Calculated properties

compound  symmetry  theory  result
ThCo2P2  P4/nmm  r2SCAN+SOC  μ_orb of Th (spins ∥ c) -0.017 Bohr magnetons; Th orbital moment for magnetization along the a axis -0.016 Bohr magnetons
Ni-Rh-Zn compound NiRhZn  P-3m1  r2SCAN+SOC  μ_orb of Rh (spins ∥ c) 0.014 Bohr magnetons; Rh orbital moment for magnetization along the a axis 0.026 Bohr magnetons
Fe2NbGe (iron niobium germanide)  Fm-3m  r2SCAN+SOC  μ_orb of Fe (spins ∥ c) 0.040 Bohr magnetons; Fe orbital moment for magnetization along the a axis 0.038 Bohr magnetons
Co-Pt-In compound Co4PtIn5  P4/mmm  r2SCAN+SOC  μ_orb of Pt (spins ∥ c) -0.005 Bohr magnetons
V-Mn-Rh compound V2MnRh9  P4/mmm  r2SCAN+SOC  μ_orb of Mn (spins ∥ c) 0.019 Bohr magnetons; Mn orbital moment for magnetization along the a axis 0.020 Bohr magnetons
Cr-Fe-Pt compound CrFe2Pt  P4/mmm  r2SCAN+SOC  μ_orb of Fe (spins ∥ c) 0.060 Bohr magnetons; Fe orbital moment for magnetization along the a axis 0.064 Bohr magnetons
BaMn(CO3)F2  P63/m  r2SCAN+SOC  m_orb(Mn) for M ∥ [−0.18 −0.36 1] 0.001 Bohr magnetons; Mn orbital moment for magnetization along the a axis 0.002 Bohr magnetons
Mg-Fe-Pt compound Mg3FePt4  P4/mmm  r2SCAN+SOC  μ_orb of Fe (spins ∥ c) 0.075 Bohr magnetons; Fe orbital moment for magnetization along the a axis 0.039 Bohr magnetons
TiTaMn  Imma  r2SCAN+SOC  μ_orb of Ti (spins ∥ c) -0.037 Bohr magnetons; μ_orb of Mn (spins ∥ c) -0.016 Bohr magnetons; Ti orbital moment for magnetization along the a axis -0.031 Bohr magnetons
La2Fe2B2C  C2/m  r2SCAN+SOC  m_orb(Fe) for M ∥ [0.83 0 1] 0.020 Bohr magnetons; orbital magnetic moment of iron with spins along the b axis 0.034 Bohr magnetons
CsFeBr4 (cesium iron bromide)  Pnma  r2SCAN+SOC  orbital magnetic moment of iron with spins along the b axis 0.065 Bohr magnetons; μ_orb of Fe (spins ∥ c) 0.063 Bohr magnetons
Ag2CoSn3Se8 (silver cobalt tin selenide)  R-3m  r2SCAN+SOC  μ_orb of Ag (spins ∥ c) 0.002 Bohr magnetons; Ag orbital moment for magnetization along the a axis 0.002 Bohr magnetons
Zr-Co-Au compound Zr3Co2Au3  P-62m  r2SCAN+SOC  μ_orb of Co (spins ∥ c) 0.028 Bohr magnetons
Fe2CoSnC (iron cobalt tin carbide)  Cmmm  r2SCAN+SOC  μ_orb of Fe (spins ∥ c) 0.033 Bohr magnetons
ScNbCo2  P4/mmm  r2SCAN+SOC  Sc orbital moment for magnetization along the a axis -0.008 Bohr magnetons; Nb orbital moment for magnetization along the a axis 0.010 Bohr magnetons
Ni-Rh-Zn-Sn compound NiRh4Zn2Sn  P4/mmm  r2SCAN+SOC  μ_orb of Rh (spins ∥ c) 0.015 Bohr magnetons; Rh orbital moment for magnetization along the a axis 0.014 Bohr magnetons
CrMnAs (chromium manganese arsenide)  P4/nmm  r2SCAN+SOC  Cr orbital moment for magnetization along the a axis -0.010 Bohr magnetons; Mn orbital moment for magnetization along the a axis 0.015 Bohr magnetons; μ_orb of Cr (spins ∥ c) -0.006 Bohr magnetons; μ_orb of Mn (spins ∥ c) 0.015 Bohr magnetons
Mn-Pd-Ag compound MnPd12Ag3  P4/mmm  r2SCAN+SOC  μ_orb of Mn (spins ∥ c) 0.014 Bohr magnetons; Mn orbital moment for magnetization along the a axis 0.015 Bohr magnetons
RbRhF6 (rubidium rhodium fluoride)  R-3  r2SCAN+SOC  m_orb(Rh) for M ∥ [1 −0.16 0.58] 0.138 Bohr magnetons; m_orb(F) for M ∥ [1 −0.16 0.58] 0.016 Bohr magnetons; m_orb(Rh) for M ∥ [0.60 1 0.01] 0.140 Bohr magnetons; m_orb(F) for M ∥ [0.60 1 0.01] 0.013 Bohr magnetons
SrCr(AsO4)2  C2/m  r2SCAN+SOC  m_orb(Cr) for M ∥ [1 −0.06 0.87] -0.042 Bohr magnetons; m_orb(Cr) for M ∥ [−0.74 −0.05 1] -0.029 Bohr magnetons
NaCr2MoF8 (sodium chromium molybdenum fluoride)  C2/m  r2SCAN+SOC  orbital moment μL of Cr with magnetisation parallel to [3 0 −2] -0.033 Bohr magnetons; orbital moment μL of Mo with magnetisation parallel to [3 0 −2] -0.068 Bohr magnetons; orbital magnetic moment of chromium with spins along the b axis -0.014 Bohr magnetons
V-Pt-Zn compound VPt2Zn  I4/mmm  r2SCAN+SOC  m_orb(V) for M ∥ [0 1 0.47] 0.033 Bohr magnetons; m_orb(Pt) for M ∥ [0 1 0.47] 0.007 Bohr magnetons; V orbital moment for magnetization along the a axis 0.032 Bohr magnetons; Pt orbital moment for magnetization along the a axis 0.005 Bohr magnetons
Fe-Ag-Zn compound FeAgZn2  P4/mmm  r2SCAN+SOC  μ_orb of Fe (spins ∥ c) 0.054 Bohr magnetons; Fe orbital moment for magnetization along the a axis 0.061 Bohr magnetons
Sc-Cr-Al compound ScCr2Al4  I4/mmm  r2SCAN+SOC  μ_orb of Cr (spins ∥ c) -0.006 Bohr magnetons; Cr orbital moment for magnetization along the a axis -0.009 Bohr magnetons
V-Cr-Co compound V6CrCo  Cmmm  r2SCAN+SOC  μ_orb of Co (spins ∥ c) 0.025 Bohr magnetons; Co orbital moment for magnetization along the a axis 0.023 Bohr magnetons
Fe-Ir compound Fe5Ir  Cmmm  r2SCAN+SOC  μ_orb of Ir (spins ∥ c) 0.066 Bohr magnetons; Ir orbital moment for magnetization along the a axis 0.074 Bohr magnetons
Zr3Mn2In  P4/mmm  r2SCAN+SOC  μ_orb of Mn (spins ∥ c) -0.004 Bohr magnetons; Mn orbital moment for magnetization along the a axis 0.001 Bohr magnetons
Ta2Fe3Co  P63/mmc  r2SCAN+SOC  μ_orb of Ta (spins ∥ c) 0.007 Bohr magnetons
Ni-Pd-Pt-In compound NiPdPtIn  F-43m  r2SCAN+SOC  orbital moment μL of Ni with magnetisation parallel to [1 −1 1] 0.069 Bohr magnetons
Ti6MoCo  I4/mmm  r2SCAN+SOC  Co orbital moment for magnetization along the a axis 0.046 Bohr magnetons
SrMnO2Cl  Cmcm  r2SCAN+SOC  Mn orbital moment for magnetization along the a axis -0.001 Bohr magnetons
Co-Rh-Ir compound Co2RhIr  P4mm  r2SCAN+SOC  μ_orb of Rh (spins ∥ c) 0.029 Bohr magnetons; μ_orb of Ir (spins ∥ c) 0.061 Bohr magnetons; Rh orbital moment for magnetization along the a axis 0.033 Bohr magnetons; Ir orbital moment for magnetization along the a axis 0.063 Bohr magnetons